With transition-state theory on r2SCAN+rVV10, we obtain for the reaction Si-O + HF → Si-F + H-O of one molecule with one Si-O bond in organosilicate glass (SiCOH) with two methyl groups to three Si (modelled as Si27C18O45H54) (at one 1.63 Å bond picked as typical, with the attacked Si bonded to 3 O and 1 C, and the leaving O to 2 Si at an angle of 148° to the bond) (remark: not checked against measurements; the glass is a bond-switching model; the highest of 2 saddles; no tunnelling or back reaction) a log10 of the prefactor in s⁻¹ (including the zero-point term, 25 °C) of 13.4, a log10 of the rate constant in s⁻¹ (once the molecule is beside the bond, 400 °C) of 8.0, a log10 of the rate per bond in s⁻¹ (in equilibrium with the gas at 1 bar, 400 °C) of -1.4, a log10 of the prefactor in s⁻¹ (including the zero-point term, 400 °C) of 12.9, a log10 of the rate constant in s⁻¹ (once the molecule is beside the bond, 900 °C) of 9.9 and a log10 of the rate per bond in s⁻¹ (in equilibrium with the gas at 1 bar, 900 °C) of 1.5.